First-principles data

second transition state in the aqueous cleavage of the Sn-O bond of Sn(OH)3-OIn(OH)2(H2O) (a cluster model of an oxide of In, Ga, Zn or Sn, such as IGZO or ITO) by H3PO4, 3 further explicit waters, etchant at 1 mol/L, a path on which the metal first binds the new group; at this point: H transfer | B3LYP-D4/C-PCM | Sn-O distance (bond to the leaving group): 2.354 Å | magnitude of the imaginary frequency: 402 cm-1
first transition state in the aqueous cleavage of the Sn-O bond of Sn(CH3)(OH)2-OSn(OH)2CH3 (a cluster model of a tin-oxo resist) by two HF, 3 further explicit waters, etchant at 1 mol/L, its parts already together, a path on which the metal first binds the new group; at this point: Sn-F forms and H transfer | B3LYP-D4/C-PCM | Sn-O distance (bond to the leaving group): 2.132 Å | magnitude of the imaginary frequency: 41 cm-1 | Sn-F distance (forming bond): 2.740 Å | angle between the forming bond and the bond to the leaving group: 81 degrees
the second transition state in the aqueous cleavage of the Sn-O bond of Sn(CH3)(OH)2-OSn(OH)2CH3 (a cluster model of a tin-oxo resist) by HF, 3 further explicit waters, etchant at 1 mol/L, a path on which the metal first binds the new group; at this point: Sn-O breaks | B3LYP-D4/C-PCM | Sn-O distance (bond to the leaving group): 2.999 Å | magnitude of the imaginary frequency: 51 cm-1
first intermediate in the aqueous cleavage of the Sn-O bond of SnF3-OSi(OH)3 (a cluster model of a silicate of Sn) by HF2⁻, 3 further explicit waters, etchant at 1 mol/L, a path on which the metal first binds the new group; at this point: with the bond whole and a new group other than water on the metal | B3LYP-D4/C-PCM | Sn-O distance (bond to the leaving group): 2.035 Å